crystal	symmetry	theory	result
Pu$_2$Rh$_3$Al	R$\bar{3}$m	r²SCAN	mean Bader charge (Pu) 1.15 e; mean Bader charge (Rh) -1.35 e; mean Bader charge (Al) 1.74 e
Sr$_2$LaInSe$_5$	Cmc2$_1$	r²SCAN+rVV10	mean Bader charge (Sr) 1.54 e; mean Bader charge (La) 1.81 e; mean Bader charge (In) 1.09 e; mean Bader charge (Se) -1.20 e
Cr$_2$FeAl	F$\bar{4}$3m	r²SCAN	mean Bader charge (Cr) 0.05 e; mean Bader charge (Fe) -1.16 e; mean Bader charge (Al) 1.07 e
AgVO(AsO$_4$)	C2/c	r²SCAN+U	mean Bader charge (Ag) 0.76 e; mean Bader charge (V) 2.26 e; mean Bader charge (As) 2.84 e; mean Bader charge (O) -1.17 e
YAg2Zn3	P6/mmm	r²SCAN	mean Bader charge (Y) 1.71 e; mean Bader charge (Ag) -0.67 e; mean Bader charge (Zn) -0.12 e
La$_2$Ti$_3$O$_9$	C2/m	r²SCAN	mean Bader charge (La) 2.18 e; mean Bader charge (Ti) 2.35 e; mean Bader charge (O) -1.27 e
Hf$_2$MoZn	P4/mmm	r²SCAN	mean Bader charge (Hf) 1.12 e; mean Bader charge (Mo) -1.23 e; mean Bader charge (Zn) -1.01 e
Rb2Ag2VTe4	C222	r²SCAN+rVV10	mean Bader charge (Rb) 0.80 e; mean Bader charge (Ag) 0.07 e; mean Bader charge (V) 1.18 e; mean Bader charge (Te) -0.73 e
Bi2TeO6	Cmce	r²SCAN	mean Bader charge (Bi) 2.01 e; mean Bader charge (Te) 3.46 e; mean Bader charge (O) -1.25 e
C15H10O2	P-1	r²SCAN+rVV10	mean Bader charge (C) 0.11 e; mean Bader charge (H) 0.06 e; mean Bader charge (O) -1.18 e
Sc$_2$GaSi	P2$_1$/m	r²SCAN	mean Bader charge (Sc) 1.49 e; mean Bader charge (Ga) -1.31 e; mean Bader charge (Si) -1.67 e
Ba$_4$Cr$_2$WMoO$_{12}$	R$\bar{3}$m	r²SCAN+U	mean Bader charge (Ba) 1.58 e; mean Bader charge (Cr) 1.89 e; mean Bader charge (W) 3.12 e; mean Bader charge (Mo) 2.31 e; mean Bader charge (O) -1.29 e